Calculations on a (210)-oriented orthorhombic titanium silicide TiSi surface (space group No. 62) (outer planes as cut: Ti2/Ti2/Si2/Si2 at depths of 0.0/0.5/0.6/2.3 Å, axes: 6.5 × 3.6 × 5.0 Å) with RPBE//rev-vdW-DF2 (remark: not checked against measurements) yield a work function of 3.3 eV.
With RPBE, we obtain for two layers of pseudomorphic Al on Ru(0001) (remark: the added element's arrangement is assumed) a work function of 3.9 eV.
Calculations on (111) cleavage through a layer of substitutional In on Al sites in cubic Al (space group No. 225) (1 In per 4 primitive in-plane unit cells (planar density 3.63 × 10¹⁴ cm⁻²), electrically neutral cell, cleaved between layers initially 2.30 Å apart, In on the relaxed fracture surface) with r²SCAN yield a work function (of the face with In) of 4.0 eV.
Calculations on Ni-alloyed Cu(100), with a top-layer Ni fraction of 0.25 with GGA-PBEsol (remark: the added element's arrangement is assumed) yield a work function of 4.8 eV.